| Crystal | Symmetry | Theory | Density [g/cm³] | Energy above competing phases [meV/atom] | Cohesive energy [eV/atom] |
|---|---|---|---|---|---|
| In2RuO5 | P-3m1 | r2SCAN meta-GGA | 6.73 | 281 | 4.49 |